- CsFeMnO4 (space group Cm): PBE+U formation enthalpy -1.70 eV per atom
- HfPtS4, isolated sheet, biaxial in-plane strain ε = +1%: PBEsol EA 5.22 eV
- TiMoCoAu (space group P4mm), +1.6% biaxial strain in the (001) plane, other dimensions held: PBE density of states within about 0.2 eV of the Fermi energy 1.074 states/eV per atom, Fermi-surface average of v_F 2.485 10⁵ m/s, strain energy 9.153 meV per atom, half-trace of the in-plane stress tensor (compression negative) 6.137 GPa
- Cs2NaAlCl6 (space group Fm-3m): vdW-DF2 Poisson's ratio (Hill) 0.267, speed of sound (longitudinal, polycrystalline) 3.831 km/s, S-wave velocity of the polycrystalline material 2.159 km/s, elastic-constant Debye temperature T_D 233.3 K
- TiCr3N4 (space group Pm-3m): PBEsol (remark: not the ground state; doubtful) single-crystal elastic constant C11 557.2 GPa, Poisson's ratio (Hill) 0.255, speed of sound (longitudinal, polycrystalline) 8.828 km/s
- MgGe2O5 (space group P-1): r2SCAN formation enthalpy -2.16 eV per atom
- ZnCd3Te4 (space group P-43m): PBE atomic volume 35.0 Å³ per atom
- Pt4VSi3 (space group Pm): PBE (remark: doubtful: it includes the strain energy of another functional's geometry) formation enthalpy -0.48 eV per atom
- Ti4GeSi7 (space group C2), +3.6% shear strain between [001] and [010]: SevenNet-0 (machine-learned potential) strain energy 2.564 meV per atom, shearing stress (τ) 1.562 GPa
- ordered Si1.5Ge0.5C (space group P3m1): r2SCAN+rVV10 density of states within about 0.4 eV of the Fermi energy 0.200 states/eV per atom
- ordered Sn0.2Si0.8C (space group Imm2), -3% equibiaxial strain in (001): PBE half-trace of the in-plane stress tensor (compression negative) -12.52 GPa
- Au3CuSn4 (space group Pmma): SevenNet-0 (machine-learned potential) atomic volume 22.8 Å³ per atom